| Crystal | Symmetry | Case | Method | Remark | Result |
|---|---|---|---|---|---|
| Ge2SbGaTe5 | P3m1 | P3m1 order with 20% unlike pairs | r2SCAN | - | density of states within about 0.4 eV of the Fermi level 0.297 states/eV per atom |
| WReS2Se2 | Pm | - | PBE+D3(BJ) | - | density of states within about 0.4 eV of the Fermi level 0.393 states/eV per atom |
| hexagonal TaWTiN$_3$ | P$\bar{6}$2c | - | PBE | - | density of states within about 0.4 eV of the Fermi level 0.138 states/eV per atom |
| hexagonal ZrMo$_2$N$_3$ | P6$_3$22 | - | PBE | - | density of states within about 0.4 eV of the Fermi level 0.407 states/eV per atom |
| trigonal ordered CuS$_{0.5}$Se$_{0.5}$ | P3m1 | - | PBEsol | - | density of states within about 0.4 eV of the Fermi level 0.337 states/eV per atom |
| monoclinic Fe$_3$Co$_4$Ni$_5$ | P2/m | - | LDA | - | density of states within about 0.4 eV of the Fermi level 1.003 states/eV per atom; spin polarisation near the Fermi level -30.99 %; largest spin moment on one atom 2.646 μB |
| trigonal Pb$_3$Ge$_{13}$ | P3m1 | - | optB86b-vdW | - | density of states within about 0.4 eV of the Fermi level 0.188 states/eV per atom |
| HfMo2N3 | C2/m | +1.6% uniaxial strain along [010] | r2SCAN | - | density of states within about 0.4 eV of the Fermi level 0.342 states/eV per atom; energy relative to the unstrained cell 3.458 meV/atom; uniaxial stress, positive in tension 6.384 GPa |
| monoclinic Hf$_3$CN$_2$ | C2/m | C2/m chemical order, 39% hetero-pairs | SCAN | - | density of states within about 0.4 eV of the Fermi level 0.237 states/eV per atom |
| NbZr3O8 | R-3m | - | LDA | doubtful | density of states within about 0.4 eV of the Fermi level 0.320 states/eV per atom |
| orthorhombic MnFeNi$_2$ | Pmmm | biaxial ε$_∥$ = -3.6%, (001) plane | PBE | - | density of states within about 0.4 eV of the Fermi level 0.978 states/eV per atom; largest spin moment on one atom 2.734 μB |
| CdMnPI | Cm | -2% biaxial strain in the (001) plane | PBEsol | - | density of states within about 0.4 eV of the Fermi level 0.376 states/eV per atom; largest spin moment on one atom 3.248 μB; mean in-plane stress, positive in tension -1.185 GPa |
| RuCo2Ni2Si10 | R-3m | -2% biaxial strain in the (0001) plane | PBE | - | density of states within about 0.4 eV of the Fermi level 0.244 states/eV per atom |
| trigonal HfZrTi$_2$W$_8$ | P3m1 | biaxial ε$_∥$ = +2.4%, (0001) plane | r2SCAN | - | density of states within about 0.4 eV of the Fermi level 0.511 states/eV per atom; energy relative to the unstrained cell 23.73 meV/atom; mean in-plane stress, positive in tension 8.590 GPa |
| Si5C7 | Cm | +1% biaxial strain in the (010) plane, other dimensions held | LDA | - | density of states within about 0.4 eV of the Fermi level 0.101 states/eV per atom |
| trigonal Ni$_5$Te$_8$ | P$\bar{3}$m1 | biaxial ε$_∥$ = +1.6%, (11$\bar{2}$0) plane | PBEsol | - | density of states within about 0.4 eV of the Fermi level 0.621 states/eV per atom |